Simulation summary

Ir3 Zn1 (100) (space group Imm2, #44), film 6.8 angstroms in thickness by r2SCAN (remark: doubtful: it includes the strain energy of another functional's geometry) → surface energy 2.73 J/m2
Mg5 S1 Te4 (100) (space group I4̄m2, #119), film 9.0 angstroms in thickness by HSE06 (remark: doubtful: the cells may differ in a second way, such as a distortion that only some of them made, so their differences needn't come from the stated change) → calculated band gap 3.22 eV
Ag4 Al3 (space group I4mm, #107), Si at the Al position (site 1 of 3), site fraction 1/15 by r2SCAN → lattice constant a 2.853 Å, lattice constant c 28.57 Å, mean distance from the doped site to its 12 nearest neighbours 2.861 Å, change in volume per atom -0.139 %
Al1 Nd2 Ni2 (space group Immm, #71) by SevenNet-0 (machine-learned potential) → energy of formation -0.47 eV/atom